DFT results

crystal, symmetry, case, theory, remark, result
reaction of the F⁻ anion with SiF3–OSi(OSiH3)3 (model compound for SiO2) that cleaves the Si–O linkage in water, -, "3 additional explicit water molecules, 1 M etchant, associative pathway, not the lowest path found", LC-ωPBE-D3(BJ)/SMD//B3LYP-D4, "this method missed its lab check; rough, as a constrained structure stands in for a saddle", Gibbs energy of activation at 25 °C taken as the largest increase from the reactants or any preceding minimum 41.6 kJ mol⁻¹
Ir(111) (clean surface), -, "surface Ir atom (bonded to 9 Ir, and to 2 C of the adsorbate; 0.1 Å above the adsorbate-free surface's top heavy atom; one of 2 alike) beside intact adsorbed pyridine, surface concentration Γ = 0.98 nm⁻²", r²SCAN+rVV10, -, smallest bonded Ir–Ir distance 2.66 Å; largest bond length d(Ir–Ir) 2.89 Å; distance from Ir to the nearest C atom of the adsorbate 2.18 Å; longest surface–adsorbate Ir–C bond 2.20 Å
monoclinic HfO2, "P2_1/c, No. 14", "Fe dopant on a Hf site (FeHf), defect conc. 1E20/cm3, q = -1, 5 unpaired e⁻, excl. free-carrier scattering", r²SCAN + T-matrix and Boltzmann transport, this method missed its lab check on dopants that give free carriers; the defect's scattering is probably a little low; leaves out scattering by the defect's spin or reorientation; the host's anharmonic force constants fit less well than usual, mean inverse phonon lifetime at 1.5 THz from defect-induced force-constant changes alone 5.7 ns⁻¹; mean inverse phonon lifetime at 2 THz from defect-induced force-constant changes alone 58 ns⁻¹; mean inverse phonon lifetime at 3 THz from defect-induced force-constant changes alone 68 ns⁻¹; mean inverse phonon lifetime at 4 THz from defect-induced force-constant changes alone 47 ns⁻¹; mean inverse phonon lifetime at 6 THz from defect-induced force-constant changes alone 56 ns⁻¹; mean inverse phonon lifetime at 8 THz from defect-induced force-constant changes alone 62 ns⁻¹
single-layer α-In2Se3, -, "at -4% biaxial strain, in a form that is polar, but stacked as AbBaC, on the polar form's lattice", DFT-PBEsol, not checked against measurements, relative energy (polar phase set to zero) 17.25 meV per 5-atom cell
vapor-phase ligand metathesis of BBr3 with SiH3N(CH3)2 giving BBr2N(CH3)2 and SiH3Br, -, -, transition-state theory with Eckart tunneling on PBE0-D3(BJ)//ωB97X-D3(BJ), "not checked against measurements; overstated, as the saddle lies below the reactants", "log10 k at 100 °C (high-pressure limit, k in cm³ molecule⁻¹ s⁻¹) -11.0; log10 k at 200 °C (high-pressure limit, k in cm³ molecule⁻¹ s⁻¹) -12.0; log10 k at 300 °C (high-pressure limit, k in cm³ molecule⁻¹ s⁻¹) -12.7; log10 k at 400 °C (high-pressure limit, k in cm³ molecule⁻¹ s⁻¹) -13.1"
"Br/1H-WS2 (one Br atom, free-standing monolayer, one top-side V_S)", -, -, rev-vdW-DF2 on r²SCAN+rVV10 geometries, "r2SCAN+rVV10 missed the one such barrier measured; bonds of the sheet break open; partly strain, at r2SCAN+rVV10's lattice constant", ETS for permeation (relative to the free atom) 5.95 eV; energy relative to ½ Br2 (at the transition state for passing through) 7.19 eV
(11-20)-plane 180° domain wall of wz-ZnSe, -, "armchair inversion domain wall, biaxial strain of -3% normal to the polar axis", r²SCAN+rVV10, -, "mean Zn bond length in the bulk-like region of a domain 2.412 Å; lav(Zn), domain wall 2.406 Å; mean Zn bond length at the transition state for domain-wall motion 2.398 Å"
corundum (Al2O3), -, "Fe at an interstitial site (Fe_i), charge +1, spin 3/2, about Ci symmetry, nucleus: Al with 6 O at 1.84 to 1.98 Å, 3.68 Å from the atom with the most spin, mean of 2 alike", DFT-HSE06, the isotropic part lacks core polarization, a_iso(²⁷Al) 2.68 MHz; ²⁷Al anisotropic hyperfine constant b (A∥ = a + 2b) 0.52 MHz
CCHCHCHCC on the Al/Sc-terminated (111) surface of Al3Sc, -, -, optB88-vdW//rev-vdW-DF2, the same calculation in rev-vdW-DF2 missed its lab check, formation energy ΔEf with respect to gaseous CH4 and H2 7.66 eV
otherwise clean Si(001)-2×1 with its in-plane lattice constant strained by +3.0%, -, "reaction SiH2Cl* → SiH2* + Cl* (decomposition of an adsorbed fragment; the group's Cl moves to a surface Si atom that is three or more bonds from its site, and its Si atom bonds to a surface Si atom that is two bonds from its site) at the two atoms of one dimer (Si-SiH2Cl and Si-Cl), surface cell area 2.51 nm²", r²SCAN+rVV10, this method missed its lab check on barriers; a bare dimer is flat rather than buckled in some state; on this stretched face a flat dimer may be lower; the path was followed in a higher electronic state, "reaction barrier starting from an intermediate, E_act 0.84 eV; reverse activation energy 1.55 eV; energetic span δE, max(Ej − Ei) with state j after state i 0.84 eV"
amorphous In-Ga-O with In:Ga = 1:1, -, "O atom (bonded to 4 In; 3.62 Å from the defect) at interstitial H (charge +1; as a hydroxyl; nearest metals Ga at 2.3 Å, Ga at 2.3 Å, Ga at 2.5 Å, Ga at 2.9 Å and In at 3.2 Å)", DFT-r2SCAN, "not checked against measurements; a learned potential made the glass; without the cell's charged background, about 0.2 eV higher per unit of positive charge; with the core hole its sign may differ", O 1s XPS binding energy shift (initial-state approximation) referenced to the mean of all O sites in the defect-free film -0.06 eV; initial-state oxygen 1s core-electron binding energy minus that of the same atom without the defect 0.16 eV
non-crystalline In–Ga–Zn oxide with [In]:[Ga]:[Zn] = 5:1:6, -, "In atom (with a share of the trapped electrons; neighbours O at 2.16, 2.23 and 2.25 Å; nearest metal Zn at 2.83 Å; 2.78 Å from the defect) at interstitial H (charge -1; as a hydroxyl; nearest metals Zn at 2.4 Å, Ga at 2.5 Å, Zn at 2.6 Å, In at 2.8 Å and In at 3.0 Å)", DFT-r2SCAN, "a learned potential made the glass; it may ionize in a larger cell; metals trap two of the electrons, and in HSE06 such forms are almost never as stable as charge +1", excess s-electron population in the atomic sphere over that of the same atom in the absence of the defect 0.22
polar orthorhombic (Pca21) Hf0.5Zr0.5O2 with Ni on 9.38% of the cation sites and compensating vacancies on 4.69% of the O sites, -, "cell and ions relaxed to zero stress, single Zr15Hf14Ni3O61 SQS cell", r²SCAN+rVV10, -, ECN of Ni 4.9; average first-shell bond length of Ni 2.052 Å; ECN of Hf 6.4; average first-shell bond length of Hf 2.114 Å; ECN of Zr 6.6; average first-shell bond length of Zr 2.139 Å
Ga2O3, "C2/m, No. 12", "prototype: β-Ga2O3, cell: b < c < a, beta = 104°, compression ∥ [010], other σij = 0", RPBE, not checked against measurements; in r2SCAN an instability sets in before the peak; the crystal gives way abruptly, ideal compressive strength σc (first local maximum in true stress) 49.0 GPa; compressive ε_eng at σ_peak 14.4 %
shorted metal-ferroelectric-metal structure of Pca2_1 Hf0.5Zr0.5O2(111) with Ru(0001) as top and bottom electrodes, -, "6 cation planes thick, ordered alloy, hcp Ru strained to fit the film, abrupt single-domain model, polarization counted from cubic fluorite, with 1/4 O removed for each outermost cation at its top interface, polarized toward the top interface", r²SCAN+rVV10, not checked against measurements; includes any change in the interface's reconstruction, "energy of the oxygen-poor interface relative to the stoichiometric one (uncorrected, chemical potential set by O2 at 0 K) 4.14 eV per O removed"
ordered Hf0.5Zr0.5O2, "Cmmm, No. 65", Gd dopant on a Zr site (GdZr), DFT-HSE06, -, "nearest-neighbor Gd-O distance (charge state +1) 2.14 Å; Gd off-site displacement, q = +1 0.47 Å; nearest-neighbor Gd-O distance (charge state -1) 2.24 Å; Gd off-site displacement, q = -1 0.01 Å"